Calculated properties

| Formula | Symmetry | System | Theory | Remark | Result |
|---|---|---|---|---|---|
| wolframite-type GaTaO4 | P2/c | rhodium dopant on a tantalum site (Rh_Ta), substitution level 1/4 | r2SCAN | - | net μ_spin per cell 2 μ_B; largest single-site spin moment (m_max) 0.906 μ_B |
| K2CdSn | Cmcm | neutral Sn interstitial, 32-atom cell | HSE12s | - | net μ_spin per cell 0.000 μ_B; largest single-site spin moment (m_max) 0.000 μ_B |
| Tl3CoCl5 | I4/mcm | neutral chlorine-site vacancy (V_Cl) (4-fold site), supercell size: 36 atoms | PBEsol | doubtful: it relaxed to a cell whose proportions differ from the given one's by over 8% | net μ_spin per cell 11 μ_B; largest single-site spin moment (m_max) 2.233 μ_B |
| Li2O | Pnma | P substituting for O, 12.5% P | v2-sregTM | - | net μ_spin per cell 1 μ_B; largest single-site spin moment (m_max) 0.306 μ_B |
| WMo3S7Te | Pm | Bi substituting for Mo (site 2 of 3), 1 in 12 | PBEsol | doubtful | net μ_spin per cell 0.295 μ_B; largest single-site spin moment (m_max) 0.042 μ_B |
| CsRhSe2 | P-3m1 | neutral Cs vacancy, 36-atom cell | PBEsol | doubtful: the moment doesn't fit the electron count, so bands are partly filled on this k-mesh | net μ_spin per cell 0.515 μ_B; largest single-site spin moment (m_max) 0.029 μ_B |
| K2PtBr4 | P4/mmm | Te substituting for Br, 1 in 16 | r2SCAN | - | net μ_spin per cell 1 μ_B |
| Sr4Zr4O11 | P1 | neutral Sr vacancy (site 1 of 4), 38-atom cell | PBEsol | - | net μ_spin per cell 2 μ_B; largest single-site spin moment (m_max) 0.057 μ_B |
| scheelite LaNbO4 | - | cerium dopant on a lanthanum site (Ce_La), 10% Ce doping | r2SCAN | - | net μ_spin per cell 1 μ_B; largest single-site spin moment (m_max) 0.944 μ_B |
| open-framework Si (Si24) | Cmcm | Rh substituting for Si (site 3 of 3), 1 in 36 | LDA | doubtful | net μ_spin per cell 0.010 μ_B; largest single-site spin moment (m_max) 0.002 μ_B |
| Na2AgTlF6 | R3 | lead dopant on a thallium site (Pb_Tl), substitution level 1/4 | r2SCAN | - | net μ_spin per cell 1 μ_B; largest single-site spin moment (m_max) 0.206 μ_B |
| Co2NiAl3 | P3m1 | neutral cobalt-on-nickel antisite defect (Co_Ni), supercell size: 54 atoms | r2SCAN | doubtful: the cells may differ in a second way, such as a distortion that only some of them made, so their differences needn't come from the stated change | net μ_spin per cell 27.79 μ_B; largest single-site spin moment (m_max) 1.863 μ_B |
| MgC2 | P42/mnm | rhenium dopant on a magnesium site (Re_Mg), substitution level 1/16 | rev-vdW-DF2 | - | net μ_spin per cell 0.997 μ_B; largest single-site spin moment (m_max) 0.690 μ_B |
| Ca3VN3 | Cmcm | cadmium dopant on a vanadium site (Cd_V), substitution level 1/4 | r2SCAN+rVV10 | - | net μ_spin per cell 1 μ_B; largest single-site spin moment (m_max) 0.364 μ_B |
| Ba2CoReO6 | Fm-3m | Ta substituting for Re, 1 in 4 | r2SCAN | not the ground state | net μ_spin per cell 10 μ_B; largest single-site spin moment (m_max) 2.596 μ_B |
| SnSi2N4 | Pm | antimony dopant on a silicon site (Sb_Si) (site 3 of 4), substitution level 1/8 | r2SCAN | - | net μ_spin per cell 0.999 μ_B; largest single-site spin moment (m_max) 0.325 μ_B |
| GaAlPAs | P3m1 | Si substituting for P, 1 in 9 | PBEsol | doubtful | net μ_spin per cell 0.113 μ_B; largest single-site spin moment (m_max) 0.009 μ_B |
| Zr2TiSiO8 | Cmm2 | bismuth dopant on a zirconium site (Bi_Zr) (site 1 of 2), substitution level 1/8 | TM | - | net μ_spin per cell 1 μ_B; largest single-site spin moment (m_max) 0.198 μ_B |
| SrTeO3 | P21/c | bismuth dopant on a tellurium site (Bi_Te), substitution level 1/8 | SOGGA11 | - | net μ_spin per cell 1 μ_B; largest single-site spin moment (m_max) 0.209 μ_B |
| Ga2Al2NP3 | R3m | neutral Al-on-P antisite (next to 3 Al and 1 Ga), 32-atom cell | SCAN+rVV10 | doubtful: the moment doesn't fit the electron count, so bands are partly filled on this k-mesh | net μ_spin per cell 0.657 μ_B; largest single-site spin moment (m_max) 0.062 μ_B |
| ordered Mg0.75Hg0.25Se | Pmn21 | gold dopant on a mercury site (Au_Hg), substitution level 1/4 | MGGAC | - | net μ_spin per cell 0.994 μ_B; largest single-site spin moment (m_max) 0.325 μ_B |
| NbMnPt14 | P4/mmm | neutral platinum-site vacancy (V_Pt) (site 3 of 5), supercell size: 32 atoms | HSE06 | doubtful | net μ_spin per cell 16.68 μ_B |
| Ge2Bi2Te5 | R3m | indium dopant on a germanium site (In_Ge) (site 2 of 2), substitution level 1/8 | rVV10 | doubtful | net μ_spin per cell 0.332 μ_B; largest single-site spin moment (m_max) 0.041 μ_B |
| Ga6NP5 | C222 | neutral phosphorus self-interstitial (P_i), supercell size: 24 atoms | r2SCAN+D4 | - | net μ_spin per cell 1 μ_B; largest single-site spin moment (m_max) 0.138 μ_B |
| LuCuO2 | P63/mmc | titanium dopant on a lutetium site (Ti_Lu), substitution level 1/8 | r2SCAN | - | net μ_spin per cell 1 μ_B |
| ordered Cs1.5Na1.5As | R-3m | silicon dopant on an arsenic site (Si_As), substitution level 1/8 | r2SCAN+D4 | - | net μ_spin per cell 1 μ_B; largest single-site spin moment (m_max) 0.453 μ_B |
| trilayer nickelate La4Ni3O8 | - | chlorine dopant on a nickel site (Cl_Ni) (site 2 of 2), substitution level 1/6 | HISS | - | net μ_spin per cell 3 μ_B; largest single-site spin moment (m_max) 1.611 μ_B |
| MnSb4Se7 | C2/m | sulfur dopant on a selenium site (S_Se) (next to 1 Mn and 3 Sb), substitution level 1/21 | LDA | not the ground state | net μ_spin per cell 15 μ_B; largest single-site spin moment (m_max) 4.552 μ_B |
| TiSi3O8 | C2 | neutral silicon-site vacancy (V_Si) (site 1 of 2), supercell size: 24 atoms | r2SCAN | - | net μ_spin per cell 2 μ_B; largest single-site spin moment (m_max) 0.674 μ_B |
| monazite-type CaSeO4 | - | neutral lithium interstitial (Li_i), supercell size: 24 atoms | WC | - | net μ_spin per cell 1 μ_B; largest single-site spin moment (m_max) 0.318 μ_B |
| Mg2SiO4 | P-3m1 | gallium dopant on a magnesium site (Ga_Mg) (site 1 of 2), substitution level 1/12 | r2SCAN+SOC | - | net μ_spin per cell 0.999 μ_B; largest single-site spin moment (m_max) 0.494 μ_B; maximum absolute local orbital moment 0.000 μ_B |
| Sr3In2As4 | C2/m | neutral Sr vacancy (5-fold site), 27-atom cell | r2SCAN | doubtful | net μ_spin per cell 0.429 μ_B; largest single-site spin moment (m_max) 0.134 μ_B |